Calculated properties

r²SCAN + T-matrix and Boltzmann transport gives Si incorporated on the Be sublattice (Si_Be) in wurtzite BeO in P63mc (defects of charge +2 at 1 × 10²⁰ cm⁻³, no scattering by free electrons or holes) (remark: this method missed its lab check on dopants that give free carriers; the defect's scattering is probably a little low) a mean phonon scattering rate at 3 THz due solely to defect-induced IFC changes of 0.12 ns⁻¹, a mean phonon scattering rate at 4 THz due solely to defect-induced IFC changes of 0.42 ns⁻¹, a mean phonon scattering rate at 6 THz due solely to defect-induced IFC changes of 2.4 ns⁻¹, a mean phonon scattering rate at 8 THz due solely to defect-induced IFC changes of 8.5 ns⁻¹, a mean phonon scattering rate at 12 THz due solely to defect-induced IFC changes of 62 ns⁻¹ and a mean phonon scattering rate at 16 THz due solely to defect-induced IFC changes of 170 ns⁻¹.